DFT results

* Ga2TiO5 (P21, #4), holes: r2SCAN + SOC Seebeck coefficient α for a doping density of 1e+18/cm³ at 900 K 801 uV/K, Seebeck coefficient α for a doping density of 1e+19/cm³ at 900 K 602 uV/K, Seebeck coefficient α for a doping density of 1e+20/cm³ at 900 K 405 uV/K, Seebeck coefficient α for a doping density of 1e+21/cm³ at 900 K 218 uV/K
* ScVO4 (P2/c, #13), conduction electrons: HSE06 + SOC Seebeck coefficient α for a doping density of 1e+18/cm³ at 900 K -828 uV/K, Seebeck coefficient α for a doping density of 1e+19/cm³ at 900 K -630 uV/K, Seebeck coefficient α for a doping density of 1e+20/cm³ at 900 K -432 uV/K, Seebeck coefficient α for a doping density of 1e+21/cm³ at 900 K -235 uV/K
* Sr4As2O (I4/mmm, #139), holes: r2SCAN + SOC Seebeck coefficient α for a doping density of 1e+18/cm³ at 900 K 700 uV/K, Seebeck coefficient α for a doping density of 1e+19/cm³ at 900 K 503 uV/K, Seebeck coefficient α for a doping density of 1e+20/cm³ at 900 K 308 uV/K, Seebeck coefficient α for a doping density of 1e+21/cm³ at 900 K 139 uV/K
* BaMgSiS4 (P21/m, #11), holes: r2SCAN + SOC Seebeck coefficient α for a doping density of 1e+18/cm³ at 900 K 716 uV/K, Seebeck coefficient α for a doping density of 1e+19/cm³ at 900 K 518 uV/K, Seebeck coefficient α for a doping density of 1e+20/cm³ at 900 K 320 uV/K, Seebeck coefficient α for a doping density of 1e+21/cm³ at 900 K 118 uV/K